Computed values

We ran transition-state theory on optB88-vdW//r²SCAN+rVV10 on the reaction [C5H7O2]* + Mo(NtBu)2(NMe2)2 → NMe2* + [C5H7O2]Mo(NtBu)2(NMe2)* (Mo(NtBu)2(NMe2)2 = bis(tert-butylimido)bis(dimethylamido)molybdenum) at a full inhibitor layer of acetylacetone (enol) (bound by Hacac → C5H7O2* + ½ H2; 3.3 per nm²) on clean (110) surface of molybdenum (A = 1.54 nm², P = 10 Pa) (remark: not checked against measurements; from a constrained structure, not a true saddle; with estimated vibrations) and found that its Arrhenius activation energy of the surface reaction starting from the adsorbed state at 250 °C is 4.51 eV, its log10 of the surface reaction rate constant relative to the adsorbed state, k in s⁻¹, T = 250 °C is -33.9 and its log10 of the reactive uptake coefficient at 250 °C is -45.1.
We ran rev-vdW-DF2 on AlH3Cl adsorbed on W(110) (remark: this method missed its lab check) and found that its formation energy E_f with respect to solid aluminum and gaseous HCl and H2 is -4.06 eV.
We ran r²SCAN+rVV10 on TiCp(NMe2)3 adsorbed on α-cristobalite SiO2(101) with 4.9 single silanols per nm² (non-dissociative adsorption, θ = 0.61 nm⁻²) and found that its deformation energy of the surface is 0.28 eV, its adsorbate contribution to the deformation energy is 0.09 eV, its interaction energy (E_int) of the distorted fragments, adsorbate and surface is -1.43 eV and its nonlocal dispersion contribution to the adsorption energy is -0.57 eV.
We ran r²SCAN with semicore states on an In atom (bonded to 5 O at 2.04 to 2.16 Å) in amorphous indium gallium oxide with an atomic In:Ga ratio of 1:5 (pristine, quenched model 2) (remark: such values missed their lab check, which had only other elements; a learned potential made the glass) and found that its ¹¹⁵In C_Q is 317 MHz.
When SiH3SiHSiH3(ads) → SiH3SiH(ads) + SiH3(ads) on RhSi(011) with Si termination, MnP structure type, axes b < a < c is calculated with rev-vdW-DF2 (remark: not checked against measurements; an adsorbate has partly split), the ΔE_rxn (species adsorbed separately) is -0.67 eV.
When one chlorine atom introduced into the amorphous Ru50Ta50 structure (mean of the supercells, without zero-point correction) is calculated with RPBE on rescaled r²SCAN geometries (remark: not checked against measurements; a site's energy may be too low, if the glass itself settled; a learned potential made the glass), the energy change per atom on dissolving from Cl2 gas into the most stable site is 1.17 eV.
When interstitial H in amorphous InGaZnO4 (168-atom sample no. 5, Fermi level at the conduction band minimum, against ½H2) is calculated with DFT (r2SCAN) (remark: a learned potential made the glass; the activation energy is too high, to judge by measurements), the ΔEf(min) + ΔEm(long-range) for charge state +1 is 0.08 eV.
When a Si dangling bond (backed by two Si and one Ge, a model of the Pb1 centre) near the interface of SiO2 on Si0.75Ge0.25(001) strained to Si (1.0 Å into the Si0.75Ge0.25 from interface 1, total charge 0, reaction: Si-H → bare Si + H in a nearby bond) is calculated with r²SCAN + harmonic transition-state theory (remark: one path at one site in one model; only H's modes are counted; no tunnelling; the same calculation in HSE06 missed its lab check), the deuterium kinetic isotope effect (kH/kD) on the forward rate constant at 125 °C is 1.9, the deuterium kinetic isotope effect (kH/kD) on the forward rate constant at 400 °C is 1.6, the reverse H/D kinetic isotope effect at 125 °C is 1.8 and the reverse H/D kinetic isotope effect at 400 °C is 1.6.
When a rearranged form of hydroxylated hexagonal La2O3(0001), with OH, after replacing 7.5 OH per nm² by Cl (1.20 nm² cell) is calculated with r²SCAN+rVV10 (remark: a rebuilt layer, which a real surface needn't reach), the q_La from Bader analysis before modification, averaged over surface La that will bond to 3 added Cl is 2.15 e, the post-modification mean Bader charge of surface La bound to 3 added Cl is 2.09 e, the mean d(La–O) of intact back bonds, pre-modification, surface La receiving 3 added Cl is 2.481 Å and the mean La–O back-bond length after modification, intact back bonds of surface La bonded to 3 added Cl is 2.522 Å.
When rutile-type TiO2 with 2 substitutional Al on the Ti sublattice and 1 vacancy on the O sublattice per 16-formula-unit cell (lowest arrangement found, (001) film at -1% biaxial strain, space group Fmm2, the ideal rutile cell's axes a ≤ b, single domain at 0 K and fixed strain) is calculated with DFT (LDA) (remark: the same calculation in r2SCAN+rVV10 missed its lab check; the rutile cell can't hold a distortion that may lower it; functionals disagree on whether it's polar; the cell is polar, so this may be a frozen ferroelectric's response; undoped rutile TiO2 comes out much too soft), the static relative permittivity εr (lowest principal value) is 57.5, the middle eigenvalue of the static dielectric tensor is 82.1 and the max. principal static k-value is 307.
We ran PBE0-D3(BJ)/SMD//B3LYP-D4 on the aqueous cleavage of the Si-C bond of SiF-CH2 at a corner of the cage Si4(CH2)6, whose other corners bear H (a cluster model of SiC) by OH⁻ (3 additional explicit H₂O, etchant at 1 mol L⁻¹, associative reaction path) (remark: this method missed its lab check) and found that its effective activation Gibbs energy at 25 °C (maximum rise above the lowest preceding minimum, reactants included) is 124.5 kJ/mol and its base-10 logarithm of the per-bond Eyring rate in s⁻¹ at 25 °C and an etchant concentration of 1 mol L⁻¹ is -9.0.
When N2H4 adsorbed on Ru(0001) precovered with 0.6 cymene per nm² (1.59 nm² cell, cymene: p-cymene) is calculated with rev-vdW-DF2 (remark: this method missed its lab check on clean surfaces), the energy of adsorption (negative = exothermic) is -1.47 eV.
When the reaction SiH3* → SiH* + H2(g) (elimination from an adsorbed fragment; the group's H leaves with one of its own H atoms) at two bonded surface atoms (Ge-SiH3 and Ge-H) on H-covered Si(110) surface, apart from the reacting sites (periodic surface cell, 1.25 nm²) is calculated with ωB97M-V//r²SCAN+rVV10 (remark: not checked against measurements), the activation energy is 2.25 eV and the Eb,rev referenced to the adsorbed products is 0.19 eV.
When the gas-phase dissociation WO2Br2 → WO2Br + Br is calculated with r²SCAN-D4//ωB97X-D3(BJ) (remark: not checked against measurements), the bond cleavage energy at 0 K is 4.11 eV.
We ran DFT (r2SCAN) on an O atom (bonded to 3 Ga; 2.88 Å from the defect) at interstitial H (charge -1; as H on metal; nearest metals Ga at 1.6 Å, Ga at 1.9 Å, Ga at 2.8 Å, Ga at 2.9 Å and Ga at 2.9 Å) in glassy Ga2O3 (remark: not checked against measurements; a learned potential made the glass; usually not the lowest form at this charge; without the cell's charged background, about 0.2 eV higher per unit of positive charge; with the core hole its sign may differ) and found that its O 1s XPS binding energy shift (initial-state approximation) referenced to the mean of all O sites in the defect-free film is 0.42 eV and its defect-induced initial-state shift in the O 1s binding energy of the same atom is -0.22 eV.
We ran HSE06 on r²SCAN geometries on a Ga atom (bonded to 5 O; to 4 O without the defect; 3.20 Å from the defect) at an O vacancy (charge +2; the missing O was bonded to 1 In and 2 Ga; nearest metals Ga at 2.3 Å, In at 2.3 Å, Ga at 2.8 Å, Ga at 3.2 Å and Ga at 3.2 Å) in a-InGaZnO (In:Ga:Zn = 1:3:2) (remark: such values missed their lab check; a learned potential made the glass) and found that its gallium-71 quadrupolar coupling C_Q is -9.0 MHz.
We ran PBEsol (partly with r²SCAN force constants) + T-matrix and Boltzmann transport on C in an interstitial position (C_{i}) in wurtzite aluminum nitride [P63mc] (charge state +2, free-carrier scattering neglected, defect concentration 1 × 10²⁰ cm⁻³) (remark: the same calculation in r2SCAN missed its lab check on dopants that give free carriers; the defect's scattering is probably a little low; from a small supercell, whose images affect the defect strongly) and found that its lattice thermal conductivity perpendicular to the c axis at room temperature is 114 W/(m·K) and its lattice thermal conductivity along the c axis at room temperature is 116 W/(m·K).
When the reaction O-[C4H12NSi]* + MoCl5 → O-MoCl4* + [C4H12NSi]Cl at a full inhibitor layer of bis(dimethylamino)dimethylsilane (bound by SiMe2(NMe2)2 + H* → SiC4H12N* + C2H7N; 1.7 per nm²) on amorphous HfO2 with 6.7 OH/nm² (simulation cell cross-section 1.19 nm²) is calculated with r²SCAN+rVV10 (remark: not checked against measurements; an unconfirmed saddle; one patch of a glass that a learned potential made; other bonds change too), the energy of the transition state with respect to the separated reactants is -0.17 eV and the activation barrier from the adsorbed state is 0.62 eV.
We ran optB88-vdW//rev-vdW-DF2 on the reaction Rh(acac)(cod)* → Rh(cod)* + acac* on Rh(111) precovered with 3.8 NH per nm² (1.57 nm² cell, acac: acetylacetonate, cod: 1,5-cyclooctadiene) (remark: the same calculation in rev-vdW-DF2 missed its lab check on clean surfaces' barriers; DFT didn't follow the whole path) and found that its forward activation barrier from the adsorbed reactant is 0.37 eV.
We ran PBE0-D3(BJ)/SMD//B3LYP-D4 with 12 explicit outer waters on the aqueous half-reaction [Cu(OH)(H2O)5]⁺ + H⁺ + e⁻ ⇌ [Cu(H2O)4]⁺ + 2 H2O (remark: the method's mean absolute error on like measurements is 0.19 V) and found that its standard electrode potential vs SHE is 0.55 V.
We ran RPBE//rev-vdW-DF2 on the formation of ScCl2* and CH3C(CH2)CH3* from Sc(CH3C(CH2)CH3)Cl2* on Al3Sc(111) terminated by both Al and Sc atoms (remark: only an estimate, as no saddle converged) and found that its forward activation barrier from the adsorbed reactant is 0.47 eV.
When the aqueous cleavage of the Sn-O bond of Sn(OH)3-OGa(OH)2(H2O) (a cluster model of an oxide of In, Ga, Zn or Sn, such as IGZO or ITO) by oxalic acid (explicit solvation by 3 further H2O, 1 mol dm⁻³ etchant, mechanism in which the metal first coordinates the new ligand) is calculated with LC-ωPBE-D3(BJ)/SMD//B3LYP-D4 (remark: this method missed its lab check; the metal has fewer neighbors than in many solids, so may react far more easily than its film; the metal may hold too few waters; ωB97M-V's barriers on metals are below measured ones; forms with a further bridge, which can be much lower, were left out), the effective activation Gibbs energy at 25 °C (maximum rise above the lowest preceding minimum, reactants included) is 49.0 kJ/mol and the base-10 logarithm of the per-bond Eyring rate in s⁻¹ at 25 °C and an etchant concentration of 1 mol L⁻¹ is 4.2.
We ran DFT (r2SCAN) on a Zn atom (bonded to 4 O; 3.61 Å from the defect) at an O vacancy holding one H (charge +1; as H on metal; the missing O was bonded to 4 In; nearest metals In at 1.9 Å, In at 2.3 Å, In at 2.3 Å, In at 2.4 Å and In at 3.8 Å) in a-InGaZnO (In:Ga:Zn = 5:1:6) (remark: not checked against measurements; a learned potential made the glass; without the cell's charged background, about 0.2 eV higher per unit of positive charge; with the core hole its sign may differ) and found that its Zn 1s XPS binding energy shift (initial-state approximation) referenced to the mean of all Zn sites in the defect-free film is 0.18 eV and its defect-induced initial-state shift in the Zn 1s binding energy of the same atom is 0.10 eV.
When the dissociative attachment process e + CF3COF → F⁻ + CF3CO in the gas phase (parent molecule: trifluoroacetyl fluoride) is calculated with ωB97M-V//ωB97X-D3(BJ) (remark: not checked against measurements), the thermochemical threshold at 0 K is 1.77 eV.